Compound, Space group, Case, Theory, Strain component in the direction normal to (001) [%]
orthorhombic ZnPtSr, "Ima2, #46", "(001) biaxial strain, ε = -1.6%", GGA-PBE, 1.460
rutile-type CoF2, -, "(001) biaxial strain, ε = -4.5%", GGA-PBEsol, 4.496